Calculated properties

We ran r²SCAN on Zr₄NbZn₃ (space group P4/mmm) and found that its resistivity times mean free path along worst axis is 30.8 ×10⁻¹⁶ Ω m².
We ran r²SCAN on NiAlSi (space group Pnma) and found that its resistivity times mean free path along worst axis is 13.3 ×10⁻¹⁶ Ω m².